Simulation summary

| Crystal | Symmetry | Case | Functional | DOS within ~0.2 eV of E_F [states/eV per atom] |
|---|---|---|---|---|
| Ti3Ir2Si3 (titanium iridium silicide) | P-62m, No. 189 | lattice fixed to that of Ti3Ir2Ge3 | LDA+SOC | 0.757 |
| ordered Zr0.5Ti0.5MoN | Pm, No. 6 | - | rSCAN | 0.532 |
| HfRu2As2 (hafnium ruthenium arsenide) | I4/mmm, No. 139 | lattice fixed to that of HfRu2P2 | HSE06 | 0.271 |
| intermetallic CaMg2Cd3 | P4/mmm, No. 123 | - | HSE06 | 0.305 |